Calculated properties

CO2 adsorbed on dried amorphous SiO2, with strained, exposed Si and 1.4 free OH per nm², coverage 0.69 per nm², intact by rev-vdW-DF2//r2SCAN+rVV10 (remark: the same calculation in r2SCAN+rVV10 missed its lab check; one small patch, and a learned potential made the glass; the surface is metastable, as it has a lower form; at best metastable, as a reacted form is lower in r2SCAN+rVV10) => adsorbate binding energy E$_{b}$ (more negative = stronger binding) -0.29 eV
amorphous In-Ga mixed oxide with a molar In-to-Ga ratio of 1:5, O atom (bonded to 1 In and 2 Ga; 3.02 Å from the defect) at an O vacancy holding one H (charge -1; as H on metal; the missing O was bonded to 3 Ga; nearest metals Ga at 1.9 Å, Ga at 2.0 Å, Ga at 2.6 Å, Ga at 3.2 Å and Ga at 3.4 Å) by HSE06 on r2SCAN geometries (remark: such values missed their lab check; a learned potential made the glass; metals trap two of the electrons, and in HSE06 such forms are almost never as stable as charge +1) => C_Q(¹⁷O) 5.66 MHz